Calculated properties

barium platinum oxide (Ba<sub>4</sub>PtO<sub>6</sub>) [R-3c, rhombohedral], hole carriers / r2SCAN + SOC / thermopower S with 1e+18 carriers/cm³ at 300 K: 608 μV/K / thermopower S with 1e+19 carriers/cm³ at 300 K: 411 μV/K / thermopower S with 1e+20 carriers/cm³ at 300 K: 224 μV/K / thermopower S with 1e+21 carriers/cm³ at 300 K: 82 μV/K
indium tin oxide (In<sub>2</sub>Sn<sub>2</sub>O<sub>7</sub>) [Fd-3m, cubic] / r2SCAN / formation enthalpy: -1.76 eV per atom
Ba<sub>2</sub>La<sub>2</sub>MnW<sub>2</sub>O<sub>12</sub> [R-3m, rhombohedral] / HSE06 / high-frequency dielectric constant: 4.54 / refractive index: 2.13 / optical anisotropy Δn: 0.105 / sub-bandgap reflectance: 0.131 / clamped-ion polarisability: 33.4 Å³ per formula unit
Ruddlesden-Popper Ba<sub>2</sub>SnO<sub>4</sub> [I4/mmm, tetragonal] / r2SCAN / Fröhlich polaron binding energy E<sub>p</sub> (hole): 237 meV / electron Fröhlich polaron binding energy: 106 meV